Calculated properties

According to PBEsol+DMFT, monoclinic VAg4 [C2/m] has a largest persistent d-electron local moment in the paramagnet of 3.306 μ_B and a maximum instantaneous local moment of a d shell of 3.496 μ_B.

According to PBEsol+DMFT, tetragonal HfVGe [P4/nmm] has a largest persistent d-electron local moment in the paramagnet of 0.170 μ_B, a maximum instantaneous local moment of a d shell of 1.851 μ_B and a quasiparticle mass enhancement of 1.213.

At the PBEsol+DMFT level, 3R-niobium(IV) sulfide (shear strain of +4.5% between the [11-20] and [0001] directions) shows a largest persistent d-electron local moment in the paramagnet of 0.254 μ_B, a maximum instantaneous local moment of a d shell of 1.689 μ_B and a quasiparticle mass enhancement of 1.180.

According to PBEsol+DMFT, Hf2MnRh [P4/mmm] has a largest persistent d-electron local moment in the paramagnet of 0.134 μ_B, a maximum instantaneous local moment of a d shell of 1.746 μ_B and a quasiparticle mass enhancement of 1.135.